## (11-20)-oriented CuTaO3 surface (R-3c), 7.8 Å film
PBEsol results
surface energy γ: 1.09 J m⁻²

## (11-20)-oriented ordered AlP0.5As0.5 surface (P3m1), 5.9 Å film
PBE+D3(BJ) results
remark: doubtful: it includes the strain energy of another functional's geometry
surface energy γ: 0.99 J m⁻²

## In2GaAl2As5 (Cm), (010) surface, 4.1 Å film
LDA results
remark: doubtful: it includes the strain energy of another functional's geometry
surface energy γ: 0.67 J m⁻²

## ScTaC2 (R-3m), (11-20) surface, 7.9 Å film
PET-MAD-S 1.6 (machine-learned potential) results
surface energy γ: 3.39 J m⁻²

## (1 1 0)-oriented ordered W0.5Mo0.5Si2 surface (P4/mmm), 6.8 Å film
PET-OMat-S (machine-learned potential) results
surface energy γ: 2.04 J m⁻²

## L12 AlCu3 (Pm-3m), (111) surface, 6.4 Å film
PBE results
surface energy γ: 1.26 J m⁻²

## (1 1 0)-oriented Sb2AsS2 surface (C2/m), 3.7 Å film
revPBE+D3(BJ) results
remark: doubtful: it includes the strain energy of another functional's geometry
surface energy γ: 0.77 J m⁻²

## (11-20)-oriented dimolybdenum nitride surface (R-3m), 4.4 Å film
r2SCAN results
remark: doubtful: it includes the strain energy of another functional's geometry
surface energy γ: 2.85 J m⁻²